- FeRh4ZnCd2 (P4/mmm): rVV10 (remark: not the ground state) second-order elastic constant C13 138.3 GPa, second-order elastic constant C33 184.1 GPa, second-order elastic constant C44 70.95 GPa, largest local spin magnetic moment μ_spin 3.260 Bohr magnetons, MAE (positive for easy axis) -0.036 meV per atom, magnetocrystalline anisotropy energy per unit volume (positive values favor an easy axis) -0.369 MJ/m³
- BaSrSTe (R3m): DFT (LDA) second-order elastic constant C13 33.56 GPa, second-order elastic constant C33 69.21 GPa, second-order elastic constant C44 37.22 GPa, Poisson's ratio (Voigt–Reuss–Hill average) 0.259, polycrystalline longitudinal sound velocity 4.050 km/s, v_t (polycrystal) 2.309 km/s
- Fe5Si (P4/mmm): DFT-r2SCAN second-order elastic constant C13 125.2 GPa, second-order elastic constant C33 319.7 GPa, second-order elastic constant C44 96.18 GPa, largest local spin magnetic moment μ_spin 2.806 Bohr magnetons, Poisson's ratio (Voigt–Reuss–Hill average) 0.312
- In2Al2PSb3 (P-4m2): DFT-PBEsol second-order elastic constant C13 40.84 GPa, second-order elastic constant C33 78.28 GPa, second-order elastic constant C44 34.30 GPa, Poisson's ratio (Voigt–Reuss–Hill average) 0.283, Vickers hardness predicted by an empirical model 4.068 GPa, polycrystalline longitudinal sound velocity 4.319 km/s
- BaPbCl4 (P4/mmm): DFT (LDA) second-order elastic constant C13 37.63 GPa, second-order elastic constant C33 79.23 GPa, second-order elastic constant C44 9.90 GPa, Poisson's ratio (Voigt–Reuss–Hill average) 0.376, polycrystalline longitudinal sound velocity 3.800 km/s, v_t (polycrystal) 1.695 km/s
- La2Co17 (R-3m): DFT-PBEsol second-order elastic constant C13 111.0 GPa, second-order elastic constant C33 273.0 GPa, second-order elastic constant C44 70.52 GPa, largest local spin magnetic moment μ_spin 1.683 Bohr magnetons, Poisson's ratio (Voigt–Reuss–Hill average) 0.309, polycrystalline longitudinal sound velocity 5.447 km/s
- Ta2Mn (I4/mmm): vdW-DF-cx second-order elastic constant C13 178.6 GPa, second-order elastic constant C33 375.4 GPa, second-order elastic constant C44 101.3 GPa, Poisson's ratio (Voigt–Reuss–Hill average) 0.316, polycrystalline longitudinal sound velocity 5.077 km/s, v_t (polycrystal) 2.633 km/s
- Fe5Pt3 (I4/mmm): DFT-r2SCAN second-order elastic constant C13 180.9 GPa, second-order elastic constant C33 232.8 GPa, second-order elastic constant C44 35.26 GPa, largest local spin magnetic moment μ_spin 3.187 Bohr magnetons, Poisson's ratio (Voigt–Reuss–Hill average) 0.412, polycrystalline longitudinal sound velocity 4.362 km/s
- BeHgGeSe4 (I-4): DFT-PBEsol second-order elastic constant C13 36.36 GPa, second-order elastic constant C33 63.43 GPa, second-order elastic constant C44 32.71 GPa, Poisson's ratio (Voigt–Reuss–Hill average) 0.276, polycrystalline longitudinal sound velocity 3.494 km/s, v_t (polycrystal) 1.945 km/s
- W5Mn3 (I4/mmm): DFT-PBEsol (remark: doubtful) second-order elastic constant C13 224.7 GPa, second-order elastic constant C33 442.7 GPa, second-order elastic constant C44 120.8 GPa, largest local spin magnetic moment μ_spin 0.805 Bohr magnetons, Poisson's ratio (Voigt–Reuss–Hill average) 0.334, polycrystalline longitudinal sound velocity 5.218 km/s
- Mn2IrRu2PtAl2 (P-4m2), on the lattice of Mn2IrCo2PtAl2: DFT-PBEsol second-order elastic constant C13 246.5 GPa, second-order elastic constant C33 407.0 GPa, second-order elastic constant C44 182.7 GPa, largest local spin magnetic moment μ_spin 3.072 Bohr magnetons, Poisson's ratio (Voigt–Reuss–Hill average) 0.309, polycrystalline longitudinal sound velocity 6.196 km/s
- BaCoO2H (P4/mmm): AM05 second-order elastic constant C13 84.01 GPa, second-order elastic constant C33 186.8 GPa, second-order elastic constant C44 95.06 GPa, largest local spin magnetic moment μ_spin 1.576 Bohr magnetons, Poisson's ratio (Voigt–Reuss–Hill average) 0.246, polycrystalline longitudinal sound velocity 5.989 km/s
- PoSbBr (P3m1): r2SCAN+D3(BJ) second-order elastic constant C13 17.00 GPa, second-order elastic constant C33 36.10 GPa, second-order elastic constant C44 14.87 GPa, Poisson's ratio (Voigt–Reuss–Hill average) 0.266
- Cr4IrCoSi2 (P-4m2): DFT-r2SCAN (remark: doubtful) second-order elastic constant C13 158.5 GPa, second-order elastic constant C33 264.6 GPa, second-order elastic constant C44 132.2 GPa, largest local spin magnetic moment μ_spin 3.031 Bohr magnetons, Poisson's ratio (Voigt–Reuss–Hill average) 0.289, polycrystalline longitudinal sound velocity 5.997 km/s
- CrRh2 (I4/mmm): DFT-r2SCAN second-order elastic constant C13 190.1 GPa, second-order elastic constant C33 435.9 GPa, second-order elastic constant C44 164.8 GPa, Poisson's ratio (Voigt–Reuss–Hill average) 0.280, polycrystalline longitudinal sound velocity 6.497 km/s, v_t (polycrystal) 3.594 km/s
- Rb2AgCoCl6 (P-3m1): DFT (LDA) second-order elastic constant C13 5.49 GPa, second-order elastic constant C33 34.23 GPa, second-order elastic constant C44 3.80 GPa, Poisson's ratio (Voigt–Reuss–Hill average) 0.300
- Cu3TaS3Te (R3m): DFT-PBEsol second-order elastic constant C13 31.59 GPa, second-order elastic constant C33 74.98 GPa, second-order elastic constant C44 34.61 GPa, Poisson's ratio (Voigt–Reuss–Hill average) 0.240, polycrystalline longitudinal sound velocity 3.745 km/s, v_t (polycrystal) 2.189 km/s
- ZnCdSi2As4 (I-4): DFT-PBEsol second-order elastic constant C13 55.26 GPa, second-order elastic constant C33 99.62 GPa, second-order elastic constant C44 49.95 GPa, Poisson's ratio (Voigt–Reuss–Hill average) 0.275, polycrystalline longitudinal sound velocity 4.963 km/s, v_t (polycrystal) 2.764 km/s
- Fe4Co5 (I4/mmm): DFT-PBEsol second-order elastic constant C13 182.5 GPa, second-order elastic constant C33 304.8 GPa, second-order elastic constant C44 149.4 GPa, largest local spin magnetic moment μ_spin 2.628 Bohr magnetons, Poisson's ratio (Voigt–Reuss–Hill average) 0.298, polycrystalline longitudinal sound velocity 6.408 km/s
- Ru2CuAl (P4/mmm): DFT-r2SCAN second-order elastic constant C13 190.9 GPa, second-order elastic constant C33 313.8 GPa, second-order elastic constant C44 169.3 GPa, Poisson's ratio (Voigt–Reuss–Hill average) 0.292, polycrystalline longitudinal sound velocity 6.369 km/s, v_t (polycrystal) 3.453 km/s
- LaCoSiP (P4/nmm), on the lattice of LaIrSiP: DFT-PBEsol second-order elastic constant C13 37.37 GPa, second-order elastic constant C33 92.04 GPa, second-order elastic constant C44 33.32 GPa, largest local spin magnetic moment μ_spin 0.416 Bohr magnetons, Poisson's ratio (Voigt–Reuss–Hill average) 0.235, polycrystalline longitudinal sound velocity 4.831 km/s
- CaRhO6Br (P312), on the lattice of SrRhO6Br: DFT-r2SCAN second-order elastic constant C13 23.61 GPa, second-order elastic constant C33 92.41 GPa, second-order elastic constant C44 25.80 GPa, Poisson's ratio (Voigt–Reuss–Hill average) 0.261, polycrystalline longitudinal sound velocity 5.595 km/s, v_t (polycrystal) 3.184 km/s
- MgZrN2 (I41/amd): DFT-PBEsol second-order elastic constant C13 115.0 GPa, second-order elastic constant C33 272.5 GPa, second-order elastic constant C44 149.9 GPa, Poisson's ratio (Voigt–Reuss–Hill average) 0.214, polycrystalline longitudinal sound velocity 8.530 km/s, v_t (polycrystal) 5.144 km/s
- Hf2MoPb (P4/mmm): DFT-r2SCAN second-order elastic constant C13 107.1 GPa, second-order elastic constant C33 150.8 GPa, second-order elastic constant C44 66.27 GPa, Poisson's ratio (Voigt–Reuss–Hill average) 0.335, polycrystalline longitudinal sound velocity 3.852 km/s, v_t (polycrystal) 1.918 km/s
- InAsS4 (I-4): DFT-PBEsol second-order elastic constant C13 17.36 GPa, second-order elastic constant C33 29.31 GPa, second-order elastic constant C44 16.07 GPa, Poisson's ratio (Voigt–Reuss–Hill average) 0.255, polycrystalline longitudinal sound velocity 2.987 km/s, v_t (polycrystal) 1.712 km/s
- LaClAt2 (R3m): r2SCAN+D3(BJ) second-order elastic constant C13 7.97 GPa, second-order elastic constant C33 18.56 GPa, second-order elastic constant C44 5.70 GPa, Poisson's ratio (Voigt–Reuss–Hill average) 0.338
- HfZrIr2Co2Pb2 (P-4m2): DFT-PBEsol second-order elastic constant C13 174.1 GPa, second-order elastic constant C33 227.5 GPa, second-order elastic constant C44 66.54 GPa, largest local spin magnetic moment μ_spin 0.899 Bohr magnetons, Poisson's ratio (Voigt–Reuss–Hill average) 0.385, polycrystalline longitudinal sound velocity 3.957 km/s
- ScMn2Al4 (I4/mmm): DFT-PBEsol second-order elastic constant C13 32.63 GPa, second-order elastic constant C33 299.1 GPa, second-order elastic constant C44 67.65 GPa, largest local spin magnetic moment μ_spin 2.005 Bohr magnetons, Poisson's ratio (Voigt–Reuss–Hill average) 0.231, polycrystalline longitudinal sound velocity 7.177 km/s
- Mg3STe2 (P3m1): DFT-r2SCAN second-order elastic constant C13 29.47 GPa, second-order elastic constant C33 70.06 GPa, second-order elastic constant C44 12.82 GPa, Poisson's ratio (Voigt–Reuss–Hill average) 0.343, polycrystalline longitudinal sound velocity 4.308 km/s, v_t (polycrystal) 2.108 km/s
- MoCu2Al (P4/mmm): DFT-PBEsol second-order elastic constant C13 158.7 GPa, second-order elastic constant C33 205.1 GPa, second-order elastic constant C44 151.6 GPa, Poisson's ratio (Voigt–Reuss–Hill average) 0.302, polycrystalline longitudinal sound velocity 6.043 km/s, v_t (polycrystal) 3.217 km/s
- BaMgAsH (P4/nmm): DFT-r2SCAN second-order elastic constant C13 26.26 GPa, second-order elastic constant C33 46.18 GPa, second-order elastic constant C44 29.20 GPa, Poisson's ratio (Voigt–Reuss–Hill average) 0.219, polycrystalline longitudinal sound velocity 4.221 km/s, v_t (polycrystal) 2.531 km/s
- NaAlSe2 (P-3m1): DFT (LDA) second-order elastic constant C13 22.22 GPa, second-order elastic constant C33 93.93 GPa, second-order elastic constant C44 26.15 GPa, Poisson's ratio (Voigt–Reuss–Hill average) 0.247, polycrystalline longitudinal sound velocity 4.817 km/s, v_t (polycrystal) 2.793 km/s